With r²SCAN, we obtain for Cl substituting for Al at the Σ3 (112)[1-10] symmetric tilt grain boundary in CsCl-type RuAl (1.15 solute atoms per nm²) (remark: not checked against measurements) a segregation energy from the same sort of site in bulk RuAl (negative if bound) (most stable site) of -0.87 eV.